Computed values

We ran r2SCAN meta-GGA on monoclinic RuMnRe$_{3}$ (space group C2/m, monoclinic) and found that its ρ is 16.73 g/cm3, its cohesive energy per atom is 6.44 eV/atom and its DOS at the Fermi level is 0.809 per eV per atom.
When CsVO2 (space group I-42d) is calculated with r2SCAN+U+rVV10, the cell volume per atom is 18 Å³ per atom.
We ran r2SCAN meta-GGA on RbLiO (space group P4/nmm) and found that its computed minimum direct energy gap is 2.15 eV.
We ran r2SCAN meta-GGA on tetragonal Al$_{2}$ZnCo (space group P4$_{2}$/mnm, tetragonal) and found that its ΔH$_{f}$ is -0.3 eV/atom.
When K2NiFeO4 (space group I-4) is calculated with HSE06 hybrid DFT, the computed bandgap is 2.9 eV.
When tetragonal Mg$_{2}$SrSi$_{2}$ (space group I4/mmm, tetragonal) is calculated with r2SCAN meta-GGA, the magnetic moment is 0.0 μB per atom.
When tetragonal AlMg$_{2}$NaS$_{4}$ (space group I$\bar{4}$2m, tetragonal) is calculated with r2SCAN meta-GGA, the cell volume per atom is 23 Å³ per atom.
We ran r2SCAN+rVV10 on monoclinic ZnBa$_{3}$N (space group C2/m, monoclinic) and found that its magnetic moment is 0.0 μB per atom.